DFT results

With hybrid DFT (HSE06), we obtain for Cu<sub>2</sub>MgS<sub>4</sub>Si (No. 31) an enthalpy of formation of -0.85 eV/atom.
With hybrid DFT (HSE06), we obtain for CTi<sub>2</sub> (No. 62) (remark: doubtful: it includes the strain energy of another functional's geometry) an enthalpy of formation of -0.77 eV/atom.
With OFR2, we obtain for AgHfTa (No. 129) (remark: doubtful: it includes the strain energy of another functional's geometry) an enthalpy of formation of -0.06 eV/atom.
Calculations on Br<sub>6</sub>K<sub>2</sub>Os (No. 12) with optPBE-vdW (remark: doubtful: it includes the strain energy of another functional's geometry) yield an enthalpy of formation of -1.17 eV/atom.
Experimentally, STl (I4/mcm) has a formation enthalpy of -52.72 kJ/mol (298 K). Calculations on tetragonal STl (No. 140) with SevenNet-l3i5 (machine-learned potential) yield an enthalpy of formation of -0.22 eV/atom.
With DFT (LDA), we obtain for Ni<sub>2</sub>Si<sub>4</sub>TiV (No. 139) (remark: doubtful: it includes the strain energy of another functional's geometry) an enthalpy of formation of -0.52 eV/atom.
With TM, we obtain for Fe<sub>3</sub>Ge<sub>3</sub>Mn<sub>2</sub> (No. 166) (remark: doubtful: it includes the strain energy of another functional's geometry) an enthalpy of formation of -0.20 eV/atom.
Calculations on IrV<sub>3</sub>Zr<sub>2</sub> (No. 166) with r2SCAN+SOC yield an enthalpy of formation of -0.49 eV/atom.
Calculations on Cd<sub>3</sub>Mg<sub>3</sub>Se<sub>5</sub>Te (No. 8) with PET-MAD-S 1.6+D3(BJ) (machine-learned potential) yield an enthalpy of formation of -1.04 eV/atom.
With DFT-PBEsol, we obtain for BaGe<sub>2</sub>Mg<sub>2</sub> (No. 139) an enthalpy of formation of -0.50 eV/atom.
Experiment gives Sc2O3 (Ia-3) a formation enthalpy of -1870 kJ/mol, or -3.87 eV/atom. With r2SCAN+D3(BJ)-ATM, we obtain for cubic Sc2O3 (Ia-3) an enthalpy of formation of -3.91 eV/atom.
With r2SCAN-L, we obtain for AgAuIr<sub>2</sub>Ti<sub>8</sub> (No. 139) an enthalpy of formation of -0.45 eV/atom.
Calculations on LuZn2 (Imma) with hybrid DFT (HSE06) (remark: doubtful: it includes the strain energy of another functional's geometry) yield an enthalpy of formation of -0.37 eV/atom.
Calculations on S<sub>4</sub>V<sub>3</sub> (No. 12) with DFT-PBEsol yield an enthalpy of formation of -1.12 eV/atom.
Calculations on Hg4SiGe3S4 (Cm) with DFT-PBEsol yield an enthalpy of formation of -0.15 eV/atom.
Calculations on Ga<sub>3</sub>In<sub>3</sub>LaY<sub>2</sub> (No. 38) with WC (remark: doubtful: it includes the strain energy of another functional's geometry) yield an enthalpy of formation of -0.56 eV/atom.